Q: What does RPBE give for substitutional Cl at the Ir site of the Σ5 (310)[001] symmetric tilt grain boundary in CsCl-type IrAl (one solute atom per 0.85 nm²) (remark: not checked against measurements)?
A: The energy of the solute at its most stable segregation site minus that on a substitutional site in bulk IrAl is -1.72 eV.

Q: What does r²SCAN give for S substituting for Ir at the coincidence interface of IrAl(110) with O-terminated α-quartz SiO2(0001) (one solute atom per 1.27 nm², matched at 10:6 surface cells, rotated by 0°, SiO2 strained by 1.4% and -0.6%) (remark: not checked against measurements; an idealized interface, with no sites tried inside the SiO2; the partner has distorted; the host has moments that may be an artifact; the solute relaxes over 1 Å off that site)?
A: The energy of the solute at its most stable segregation site minus that on a substitutional site in bulk IrAl is -4.76 eV.